{"formula": "interstitial H near the orthorhombic HfO₂(100)/amorphous SiO₂ interface", "case": "site in a-SiO₂ at 0.7 Å from interface no. 1, bound to 1 O in the +1 state and to 1 Si in the -1 state", "xc": "DFT-r2SCAN", "remark": "one site in one model; shallow levels aren't counted", "favored charge state at EF = EV of orthorhombic HfO₂ [e]": 1, "most stable charge state for EF at the conduction band minimum of orthorhombic HfO₂ [e]": -1}
{"formula": "an O vacancy near the interface of orthorhombic HfO2(100) on amorphous Al2O3", "case": "0.8 Å into the orthorhombic HfO2 from interface 1, at a site bonded to 1 Al + 2 Hf", "xc": "DFT-HSE06", "remark": "one site in one model; shallow levels aren't counted; a charge that is stable in HSE06 wasn't tried in r2SCAN", "favored charge state at EF = EV of orthorhombic HfO₂ [e]": 2, "most stable charge state for EF at the conduction band minimum of orthorhombic HfO₂ [e]": -2}